Computed values

Formula; Space group; System; Functional; Remark; Result
quartz (silicon(IV) oxide); P3_221, no. 154; interstitial H atom, charge +1, C1 symmetry, local vibrational mode: the highest of 2, mainly a stretch of O-H; RPBE at r2SCAN's lattice; "may depend on the cell's size and k-points; rough, as the stretch pulls hard on its neighbours"; vibrational frequency in the harmonic approximation 3173 1/cm
Si(001)-(2×1):H surface (termination intact outside the sites involved); -; band of the rock of SiH3 bonded to Si (2 modes per cell) at the reacting site after the step Si2H6(g) → Si2H5* + H* (at the two atoms of one dimer (bare Si and bare Si)), 2.4 nm² cell; rev-vdW-DF2; the product may have lower forms; intensity-weighted average harmonic wavenumber 492 1/cm